Task: estimate the r2SCAN+D3(BJ) result for C3 Hf1 Ta1 V1 (110) (#107) (8.8 Å thick film).
Answer: surface energy 1.76 J/m²

Task: estimate the r2SCAN+D3(BJ)-ATM result for Bi1 Nb1 O4 (010) (#15) (16.8 Å thick film).
Answer: surface energy 1.04 J/m²

Task: estimate the SCAN result for Pb2 Se1 Sn1 Te2 (11$\bar{2}$0) (#156) (4.4 Å thick film) (remark: doubtful: it includes the strain energy of another functional's geometry).
Answer: surface energy 0.21 J/m²

Q: What does DFT-PBEsol give for the (100) surface of YRh2B2C (I4/mmm) (5.6 Å film)?
A: The surface energy is 2.23 J/m².

Task: estimate the BEEF-vdW result for Ga6 N1 Zr10 (10$\bar{1}$1) (#162) (8.7 Å thick film) (remark: doubtful: it includes the strain energy of another functional's geometry).
Answer: surface energy 1.80 J/m²

Q: What does DFT-PBEsol give for Ba2 N1 (10$\bar{1}$1) (#166) (6.7 Å thick film)?
A: The surface energy is 0.28 J/m².

Task: estimate the TPSS result for Au1 C2 K1 (110) (#123) (14.9 Å thick film) (remark: doubtful: it includes the strain energy of another functional's geometry).
Answer: surface energy 0.11 J/m²

Q: What does r2SCAN+D3(BJ)-ATM give for Au1 Ga3 Sc4 (110) (#123) (4.7 Å thick film) (remark: doubtful: it includes the strain energy of another functional's geometry)?
A: The surface energy is 1.43 J/m².

Task: estimate the DFT-PBEsol result for Ni1 Rh1 (100) (#141) (3.6 Å thick film).
Answer: surface energy 2.68 J/m²

Q: What does MACE-MPA-0 (machine-learned potential) give for As1 Sc5 Se5 (010) (#12) (8.1 Å thick film)?
A: The surface energy is 0.44 J/m².

Q: What does optB88-vdW give for Au1 Ge1 Zn1 (110) (#216) (8.6 Å thick film) (remark: doubtful: it includes the strain energy of another functional's geometry)?
A: The surface energy is 1.04 J/m².

Q: What does r2SCAN+SOC give for Cd1 F2 (110) (#136) (14.5 Å thick film)?
A: The surface energy is 0.51 J/m².

Task: estimate the PET-OMat-S (machine-learned potential) result for Sc3 Y4 (101) (#139) (6.8 Å thick film).
Answer: surface energy 0.95 J/m²

Q: What does HISS give for the (100) surface of NbCuAl (I4mm) (8.6 Å film) (remark: doubtful: it includes the strain energy of another functional's geometry)?
A: The surface energy is 2.37 J/m².

Task: estimate the DFT-r2SCAN result for C1 Si3 (001) (#63) (8.3 Å thick film).
Answer: surface energy 1.67 J/m²

Q: What does r2SCAN+rVV10 give for Au1 Co1 Cu1 Sn3 (10$\bar{1}$0) (#164) (10.6 Å thick film)?
A: The surface energy is 1.22 J/m².